## amorphous InGaZnO₄ cooled from the melt at 3 K/ps, Zn atom (bonded to 4 O; 3.29 Å from the defect) at an O vacancy holding two H (charge +2; as one H on metal and a hydroxyl; the missing O was bonded to 2 In, 1 Ga and 1 Zn; nearest metals Ga at 1.9 Å, Zn at 2.1 Å, In at 2.3 Å, In at 2.5 Å and Zn at 3.3 Å)
DFT (r2SCAN) results
remark: such values missed their lab check; a learned potential made the glass
nuclear quadrupole coupling constant C_Q of ⁶⁷Zn: 18.9 MHz
η_Q: 0.44